{"compound": "hydroxylated (1̄11) face of monoclinic-phase HfO₂ bearing 2.3 terminal and 2.3 bridging OH groups per square nanometer", "system": "surface Hf atom (bonded to 6 O, and to O of the adsorbate; 1.5 Å below the adsorbate-free surface's top heavy atom; one of 2 alike) beside intact adsorbed Ti(OiPr)4, surface coverage 0.57 nm⁻²", "method": "HSE06 ΔSCF on r2SCAN+rVV10 geometries", "remark": "its lab check passed, but had no case like this; its calibration, in a metal, may not carry over; less sure for a transition metal in a compound", "core-level Hf 4f7/2 binding energy (from the vacuum level of the adsorbate-free surface, calibrated to one measured line) [eV]": 21.30}